Computed values

With vdW-DF3-opt2, we obtain for ordered TaMo0.5W0.5SiC3 (space group Cm) (+2.4% biaxial strain in the (001) plane, other dimensions held) a N(E) within ~0.4 eV of E_F of 0.448 states/eV per atom.

With DFT-PBEsol, we obtain for RuAsSe (space group P2_1) a compression modulus of 154 GPa.